{"formula": "Bi adatom on a freestanding h-BN monolayer", "xc": "HSE06", "remark": "such sites, shapes and spins missed their lab check", "net spin magnetic moment (q = +1) [μ_B]": 2, "nearest-neighbour Bi–N distance in charge state +1 [Å]": 2.38, "Q_B(Bi) at q = +1 [e]": 0.71, "net spin magnetic moment (q = 0) [μ_B]": 3, "net spin magnetic moment (q = -1) [μ_B]": 2, "nearest-neighbour Bi–B distance in charge state -1 [Å]": 2.69}
{"formula": "an O vacancy with added H near the interface of amorphous Al2O3 on amorphous InGa3Zn2O8", "case": "1.1 Å into the amorphous InGa3Zn2O8 from interface 1", "xc": "HSE06", "remark": "one site in one model", "net spin magnetic moment in charge state +1 [μ_B]": 0.00, "nearest-neighbor distance of the H atom, to Ga, charge state +1 [Å]": 1.567, "IAO charge of the H atom, charge state +1 [e]": -0.17}
{"formula": "W substituting for Ga, with H added, near the a-SiO₂/a-InGaZnO₄ interface", "case": "in the amorphous InGaZnO₄, 6.1 Å away from interface 1", "xc": "HSE06", "remark": "one site in one model", "net spin magnetic moment in charge state +2 [μ_B]": 0.00}
{"formula": "a Si dangling bond (backed by three C) with added F near the interface of Al2O3 on 4H-SiC(0001)", "case": "0.9 Å into the 4H-SiC from interface 1, the Si face, (0001), of 4H-SiC against Al2O3", "xc": "HSE06", "remark": "one site in one model", "net spin magnetic moment in charge state 0 [μ_B]": 0.00, "nearest-neighbor distance of the F atom, to Si, charge state 0 [Å]": 1.623, "IAO charge of the F atom, charge state 0 [e]": -0.50}
{"formula": "OH_S in free-standing monolayer 1T-ZrS₂", "xc": "HSE06", "remark": "a carrier spreads over the cell; such sites, shapes and spins missed their lab check", "net spin magnetic moment (q = 0) [μ_B]": 1}
{"formula": "an N dangling bond (backed by two Si) near the interface of SiO2 on Si3N4 (model 2)", "case": "5.1 Å into the amorphous Si3N4 from interface 1", "xc": "HSE06", "remark": "one site in one model", "net spin magnetic moment in charge state -1 [μ_B]": 0.00, "nearest-neighbor distance of the N atom, to Si, charge state -1 [Å]": 1.621, "IAO charge of the N atom, charge state -1 [e]": -1.19}
{"formula": "oxygen interstitial close to the amorphous Al₂O₃/amorphous InGaZnO₄ interface", "case": "3.9 Å into the amorphous InGaZnO4 from interface 1, bonded to 1 Ga + 2 O at charge +2, bonded to 1 Ga + 2 In at charge -2", "xc": "HSE06", "remark": "one site in one model", "net spin magnetic moment in charge state -2 [μ_B]": 0.00, "nearest-neighbor distance of the O atom, to In, charge state -2 [Å]": 1.998, "IAO charge of the O atom, charge state -2 [e]": -0.82}
{"formula": "an O vacancy near the interface of orthorhombic Hf0.5Zr0.5O2(100) on amorphous SiO2", "case": "1.8 Å into the orthorhombic Hf0.5Zr0.5O2 from interface 1, at a site bonded to 2 Hf + 1 Zr", "xc": "HSE06", "remark": "one site in one model", "net spin magnetic moment in charge state -2 [μ_B]": 0.00, "shortest Zr-Hf internuclear distance across the vacancy with the defect in charge state -2 [Å]": 3.12}